| formula | symmetry | system | theory | result |
|---|---|---|---|---|
| Mn2V3O8 | C2/m, #12 | Bi_{Mn}, substitution level 1/4 | PBEsol | substitution energy 1.5 eV |
| ScMo5 | Cmmm, #65 | (100) slab, 11.1 Å thick | HISS | density of states within about 0.2 eV of the Fermi level 0.560 states/eV per atom |
| Y4Al2O | I4/mmm, #139 | (100) slab, 11.4 Å thick | LDA | work function 3.2 eV |
| ilmenite-type CuVO3 | R-3 | Ti substituting for Cu, 1 in 8 | PBEsol | net spin moment of the cell 3 μB; largest spin moment on one atom 0.459 μB |
| BiInO3 | Pna21 | (010) surface, 11.3 Å film | PBEsol | surface energy 0.9 J/m2 |
| LuAgTe2 | P-421m, #113 | (001) slab, 9.2 Å thick | SevenNet-0 (machine-learned potential) | surface energy 0.3 J/m2 |
| Ta4AuC2As | P-6m2, #187 | Si_{As}, substitution level 1/4 | HSE06 | density of states within about 0.4 eV of the Fermi level 0.295 states/eV per atom |
| LaTa2Ir2 | I4/mmm, #139 | - | revTPSS | formation energy -0.5 eV/atom |
| In5Ga2As2Sb5 | R3m, #160 | V_{Sb}^{×} (site 1 of 5), supercell size: 42 atoms | r²SCAN | density of states within about 0.4 eV of the Fermi level 0.101 states/eV per atom |
| SrZnCl4 | I41/a | - | HSE06 | lattice constant a 6.538 Å; lattice constant c 14.51 Å; density 3.157 g/cm³; mean distance to the nearest neighbour 2.414 Å; shortest distance between two atoms 2.299 Å |
| In3PAsSb | Pm, #6 | S_{As} (site 1 of 2), substitution level 1/4 | r²SCAN | lattice constant a 7.583 Å; lattice constant b 4.406 Å; lattice constant c 10.70 Å; mean distance from the doped site to its 4 nearest neighbours 2.674 Å; change in volume per atom 0.429 % |
| MgAg2SiSSe3 | Cm, #8 | (010) slab, 16.2 Å thick | N12-SX | electron affinity 3.8 eV |